Calculated properties

* Zr3Sn [Pm-3m]: DFT-r2SCAN density of states within about 0.2 eV of the Fermi level 1.069 states/eV per atom, mean Fermi velocity 3.109 10⁵ m/s, Drude plasma energy (mean over directions) 4.080 eV, resistivity times mean free path, ρλ (mean over directions) 12.28 10⁻¹⁶ Ω m²
* B4N2AsP [Pm], at 1.5 GPa: r2SCAN+rVV10 volume 9.0 Å³/atom